formula  space group  case  functional  result
Ba3W2O9  R-3c, rhombohedral  neutral O vacancy defect (Vac_O), O-rich  DFT-r2SCAN  defect formation energy 4.56 eV
BaLaO  P4/nmm, tetragonal  -  DFT-PBEsol  volume 36.6 Å³/atom
DyPt4In4  P63/mmc  -  DFT-r2SCAN  volume 20.1 Å³/atom
Sc4Bi3Te(10-15) surface  P6_3/mmc, hexagonal  -  r2SCAN+rVV10  surface energy 1.04 J/m2